| Formula | Symmetry | System | Theory | Remark | Result |
|---|---|---|---|---|---|
| wurtzite GaN | P63mc | Mn on Ga's site next to a vacancy of N, charge +2, spin 3/2, about Cs symmetry, nucleus: N with 1 Mn at 1.91 Å and 3 Ga at 1.98 to 1.99 Å, 1.91 Å from the atom with the most spin | HSE06 | may be spin-contaminated | spin-up minus spin-down p occupation in the atom's PAW sphere -0.081 electrons |
| gaseous Ru(C6H6)(chd) | - | name: (benzene)(1,3-cyclohexadiene)ruthenium | G0W0@ωB97X-D3(BJ)//ωB97X-D3(BJ) | not checked against measurements | EB of occupied level 25 (numbered from the HOMO, degenerate levels grouped) 23.1 eV; EB of occupied level 26 (numbered from the HOMO, degenerate levels grouped) 24.0 eV; EB of occupied level 27 (numbered from the HOMO, degenerate levels grouped) 25.4 eV; EB of occupied level 28 (numbered from the HOMO, degenerate levels grouped) 26.8 eV |
| amorphous oxide of Ga and Zn in the atomic ratio 1:2 | - | O atom (neighbours Zn at 1.81 Å (which has 3 O), Ga at 1.86 Å (4 O), Zn at 1.99 Å (4 O); 2.44 Å from the defect) at an O vacancy (charge +2; the missing O was bonded to 1 Ga and 3 Zn; nearest metals Ga at 2.1 Å, Zn at 2.4 Å, Zn at 2.4 Å, Zn at 2.6 Å and Zn at 3.3 Å) | r2SCAN ΔSCF | not checked against measurements; a learned potential made the glass; includes a lasting rearrangement of the glass; without the cell's charged background, about 0.2 eV higher per unit of positive charge | EB(O 1s) − ⟨EB(O 1s, defect-free film)⟩ -0.42 eV |
| clean nickel (111) surface | - | ordered monolayer of the thiol C11H24S (R-SH → RS* + ½ H2, R = undecyl), 4.81 molecules per square nanometre, with 1 in the computational cell | rev-vdW-DF2 | this kind of calculation missed its lab check; such tilts were far too large | tail tilt angle θ from the surface normal 35 deg |
| diamond (C) | - | complex formed by a substitutional boron impurity and a substitutional magnesium impurity, charge 0, Cs but nearly C3v symmetry, local vibrational mode: the 2nd highest of 2 | r2SCAN | - | fraction of the mode's kinetic energy localized on the defect's B atom 0.29; greater of the fractional contributions to the mode kinetic energy from the 2 C neighbours 1.52 Å away from the B of the defect 0.23; lower of the kinetic energy distribution (KED) fractions for the 2 carbon atoms 1.52 Å from the defect's boron 0.22; angle between ⟨110⟩ and the displacement of the defect B atom 0 deg |
| amorphous HfO2 bearing 6.7 OH groups per square nanometer | - | C atom (in CH3Cl2Si; bonded to 3 H and Si) of reacted SiMeCl3 (split into CH3Cl2Si (on O) and Cl (on Hf)), adsorbed at an areal density of 0.84/nm² | r2SCAN+rVV10 | one small patch, and a learned potential made the glass; other products may be lower | internuclear distance of the carbon-hydrogen bond 1.09 Å; internuclear distance of the carbon-silicon bond 1.83 Å; z coordinate relative to the highest non-hydrogen atom of the slab without adsorbate -0.1 Å |
| luzonite Ga3AlAs4 | P-43m | Sc on Ga's site, an ordered alloy, in the growth that favours it most, with chemical potentials relative to the elements of -3.19 eV for Sc and -0.9 eV for Ga | r2SCAN with HSE06 band edges | not checked against measurements | defect formation energy of the 0 charge state for EF at the valence band edge 1.58 eV; defect formation energy of the -1 charge state for EF at the valence band edge 3.61 eV; formation energy (EF = Eg/2) 1.58 eV |
| amorphous phase of In-Ga-Zn-O with 10:1:1 cation stoichiometry | - | O atom (bonded to 3 In; to 4 In without the defect; 1.73 Å from the defect) at an O vacancy (charge 0; the missing O was bonded to 3 In; nearest metals In at 2.1 Å, In at 2.2 Å, In at 2.8 Å, In at 3.6 Å and In at 3.6 Å) | r2SCAN | not checked against measurements; a learned potential made the glass; it may ionize in a larger cell; includes a lasting rearrangement of the glass; with the core hole its sign may differ | initial-state chemical shift of the O 1s binding energy from its mean in the defect-free film -0.02 eV; initial-state O 1s core-level shift (CLS) from the same atom's binding energy in the pristine structure 0.32 eV |
| cyclo[CH(SiI)CHCHCHCH]* → cyclo[CH(Si)CHCHCHCH]* + I* on the Ni/Si-terminated NiSi(010) surface (axes b < a < c) | - | - | rev-vdW-DF2 | this method missed its lab check; the saddle has no imaginary mode on a rigid slab | activation barrier relative to the adsorbed reactant 0.26 eV |
| V_O near the a-HfO2/1L-WSe2 interface | - | depth 2.5 Å in a-HfO2 from interface 1, 3-fold Hf-coordinated site, EF = EV(1L-WSe2), O2 molecule as reference | HSE06+D3(BJ) | one site in one model; not checked against measurements | defect formation energy in charge state +1 4.92 eV; defect formation energy in charge state 0 6.47 eV |
| a-Ru60Al15N25 | - | prepared by the melt-quenching technique | PBEsol | its elements have begun to separate, so it may depend on the cell's size; a learned potential made the glass | typical nearest-neighbour Al–Al separation 2.84 Å; typical Al-to-nearest-N distance 1.91 Å; typical Al-to-nearest-Ru distance 2.54 Å; typical nearest-neighbour N–N separation 2.72 Å; typical N-to-nearest-Ru distance 1.96 Å; typical nearest-neighbour Ru–Ru separation 2.56 Å |
| amorphous SiO2 slab bearing 4.1 OH per square nanometer of surface | - | gain peak (mostly the antisymmetric Si-O stretch of O bonded to two Si) in the infrared difference spectrum (after less before, reacting groups only, field normal to the surface, 20 cm-1 line width) of the step O-H* + SiMe2(NMe2)2 → O-SiMe(NMe2)2* + CH4, cell covering 1.5 square nanometres | r2SCAN+rVV10 | such values missed their lab check in r2SCAN+rVV10; one small patch, and a learned potential made the glass; the product may have lower forms | harmonic wavenumber 1154 cm^-1 |
| amorphous phase of In-Ga-Zn-O with 2:1:3 cation stoichiometry | - | O atom (bonded to 4 Zn; 3.06 Å from the defect) at an O vacancy holding two H (charge +2; as one H on metal and a hydroxyl; the missing O was bonded to 1 Ga and 3 Zn; nearest metals Zn at 1.9 Å, Zn at 2.0 Å, Zn at 2.3 Å, Ga at 3.1 Å and Zn at 3.4 Å) | HSE06 on r2SCAN geometries | such values missed their lab check; a learned potential made the glass | C_Q (e²qQ/h) of ¹⁷O -2.55 MHz |
| clean Si(001)-2×1, strained by +3.0% in its plane | - | neutral C atom on Si's site, 2.51 nm² cell | HSE06-D3(BJ)//r2SCAN+rVV10 | a bare dimer is flat rather than buckled in some state; its electronic state is in doubt; its k-points omit Γ, so the gap may be too wide; on this stretched face a flat dimer may be lower | calculated HOMO–LUMO gap of the slab, surface states included, with C in the sixth atomic layer 0.62 eV; highest occupied level of the slab (with C in the sixth atomic layer, relative to vacuum) -5.34 eV; lowest unoccupied level of the slab (with C in the sixth atomic layer, relative to vacuum) -4.72 eV; calculated gap of the thin slab with its surface states (with C in the ninth atomic layer) 0.62 eV; highest occupied level of the slab (with C in the ninth atomic layer, relative to vacuum) -5.34 eV; lowest unoccupied level of the slab (with C in the ninth atomic layer, relative to vacuum) -4.72 eV |
| Cu diffusion along the coincidence interface between Ru (0001) and the Ti-terminated (111) face of TiN | - | 16:13 lattice match, 13.9° rotation, strains of 0.3% and 0.3% in TiN | PBEsol | the same calculation in r2SCAN missed its lab check; an idealized interface | segregation energy from the Ru lattice interior, most stable bulk site as reference (negative = stable segregation) -0.66 eV |
| single Ni atom adsorbed on the Co(0001) surface at a biaxial tensile strain of 1.5% | - | - | r2SCAN+rVV10 | this method missed its lab check on metal adatoms | atomic adsorption energy with respect to the isolated atom (negative means binding) -3.788 eV |